Calculated properties

gas-phase dissociative ionization e⁻ + iPrOH → (CH3)2COH⁺ + H + 2 e⁻, parent molecule: isopropanol / PBE0-D3(BJ)//ωB97X-D3(BJ) / thermochemical threshold energy at 0 K: 9.92 eV
clean RuAl(110), C atom (bonded to O, and to Ru of the surface) of intact adsorbed CO, 1.00 nm⁻² coverage / RPBE ΔSCF on r²SCAN+rVV10 geometries (remark: not checked against measurements) / core-level C 1s binding-energy shift (relative to C bonded to O in gaseous CO, after adding the adsorbate-free surface's work function): -6.04 eV
gaseous PdOF, name: fluorooxopalladium / ωB97M-V without VV10//ωB97X-D3(BJ) / dipole moment: 1.85 D
clean Ag(111), ordered monolayer of the carboxylic acid C5H10O2 (R-COOH → RCOO* + ½ H2, R = butyl), coverage 5.56 molecules nm⁻², 2 per surface cell / optB88-vdW on rev-vdW-DF2 geometries (remark: not checked against measurements; noisy by about 0.05 eV) / work function of the uncoated surface: 4.79 eV
an isolated pair of neutral Cu and Sr atoms, lowest electronic state found, head-on collision, by centre-of-mass energy / scalar-relativistic ωB97M-V (remark: not checked against measurements) / distance of closest approach (at 1000 eV): 0.599 Å / distance of closest approach (at 3000 eV): 0.4169 Å
lone rhodium atom on a free-standing one-layer 1H-NbS2 membrane with one vacant S column (two S atoms missing), at the saddle point for penetration through the sheet / rev-vdW-DF2 / distance from the sheet's mid-plane: 0.00 Å / Bader charge of Rh: -0.76 e / Hirshfeld moment of Rh: 0.00 μB / net spin moment: 0 μB / shortest Rh-Nb distance: 2.36 Å / deformation energy of the sheet: 0.82 eV
amorphous In-Ga-Zn oxide (In:Ga:Zn = 1:1:2), Ga atom (bonded to 4 O; 3.47 Å from the defect) at an O vacancy (charge 0; the missing O was bonded to 2 In and 2 Zn; nearest metals Zn at 1.7 Å, In at 1.7 Å, In at 2.3 Å, Zn at 3.0 Å and Ga at 3.5 Å) / DFT-r2SCAN (remark: such values missed their lab check; a learned potential made the glass; the structure isn't a minimum in HSE06) / quadrupole coupling C_Q of ⁷¹Ga: 17.6 MHz / field-gradient asymmetry η: 0.58
ZrF(OH) + F⁺ + 2e⁻ channel in the electron ionization of gas-phase ZrF2(OH) / B2GP-PLYP-D3(BJ)//ωB97X-D3(BJ) (remark: not checked against measurements; a ground state's spin is unsure) / thermochemical threshold energy at 0 K: 24.32 eV
second transition state in the aqueous oxidation of the Si-Si bond of SiH2(OH)-SiH2SiH3 (a cluster model of silicon) by peracetic acid, 3 further explicit waters, etchant at 1 mol/L, multistep oxidation; at this point: Si-O forms, Si-Si breaks and O-O breaks / B3LYP-D4/C-PCM / Si-Si distance (bond to the leaving group): 2.430 Å / magnitude of the imaginary frequency: 413 cm-1
clean Ru(0001), reaction Hf(NMe2)4 → C8H23HfN4* + H* (by C-H scission; Hf(NMe2)4 = tetrakis(dimethylamido)hafnium) at a full inhibitor layer of trimethylamine (bound by NMe3 → C3H8N* + ½ H2; 3.2 per nm²), 1.57 nm² supercell, gas pressure 10 Pa / transition-state theory on rev-vdW-DF2//r²SCAN+rVV10 (remark: not checked against measurements; with estimated vibrations) / Arrhenius activation energy of the reaction from the adsorbed state (250 °C): 1.19 eV / log10 of the rate constant of the reaction from the adsorbed state in s⁻¹ (250 °C): -2.9 / log10 of the reverse rate constant in s⁻¹ (250 °C): 7.8 / log10 of the reaction probability per collision (250 °C): -16.5
α-cristobalite SiO2(101) with 4.9 Q³ silanols/nm², surface O atom (bonded to Si, and to Mo of the adsorbate; 0.4 Å below the adsorbate-free surface's top heavy atom) beside the adsorbed product of the step O-MoCl4* + H2S → O-MoCl3(SH)* + HCl (earlier: MoCl5 binds at O-H and loses Cl as HCl), 0.61 nm⁻² coverage / HSE06 ΔSCF on r²SCAN+rVV10 geometries (remark: its lab check passed, but had no case like this; the product may have lower forms) / core-level O 1s binding energy (from the vacuum level of the adsorbate-free surface, calibrated to one measured line): 538.22 eV / core-level O 1s binding-energy shift (relative to the substrate's own line): 0.27 eV
B-doped wurtzite AlN with B on 16.7% of cation sites, confined to alternate (0001) planes, monodomain state, Al40B8N48 cell at its equilibrium lattice parameters / DFT-HSE06 (remark: the same calculation in r2SCAN+rVV10 missed its lab check) / piezoelectric constant d33: 5.0 pm/V / piezoelectric constant d31: -2.0 pm/V / piezoelectric constant d15: -1.9 pm/V / piezoelectric constant d33,f of a clamped film (along c): 3.87 pm/V
Si-Sn bond oxidation in an aqueous medium with H2O2 as the oxidizing agent (SiGeSn represented by a SiH2(OH)-SnH3 cluster), 3 additional explicit water molecules, 1 M etchant, stepwise oxidation / ωB97M-V/C-PCM//B3LYP-D4 (remark: this method missed its lab check; a lower path may exist) / Gibbs energy barrier at 25 °C (largest rise from the reactants or any minimum reached first): 83.4 kJ/mol / log10 of the Eyring rate per bond in s⁻¹ (25 °C, 1 mol/L of etchant): -1.8
Zr-substituted Ruddlesden-Popper Sr3Ti2O7 (2 Zr on Ti sites per 2 f.u.), lowest arrangement found, stress-free, space group P21, the ideal Ruddlesden-Popper cell's axes a ≤ b, single domain at 0 K and fixed strain / DFT (LDA) (remark: the same calculation in r2SCAN+rVV10 missed its lab check; functionals disagree on whether it's polar; the cell is polar, so this may be a frozen ferroelectric's response) / lowest principal static permittivity: 22.2 / middle principal static permittivity: 38.0 / highest principal static permittivity: 84.3
Si–N bond cleavage in Si(OSiH3)3-NHSiH3 (silicon oxynitride cluster model) by H2O in aqueous solution, associative mechanism, in pure water, 3 extra water molecules treated explicitly / PBE0-D3(BJ)/SMD//B3LYP-D4 (remark: this method missed its lab check; in ωB97M-V/SMD it lies below a neighboring minimum, so is no barrier from that side) / Gibbs energy of the third transition state relative to the separated reactants (H transfer, 25 °C): 70.6 kJ/mol
NiCp2 adsorbed on Ni(111) / detailed balance with unit sticking on r²SCAN+rVV10//rev-vdW-DF2 (remark: the same calculation in rev-vdW-DF2 missed its lab check on binding energies) / log10 of the desorption rate constant in s⁻¹ (200 °C): 0.0 / log10 of the desorption rate constant in s⁻¹ (300 °C): 2.9 / log10 of the desorption rate constant in s⁻¹ (400 °C): 5.0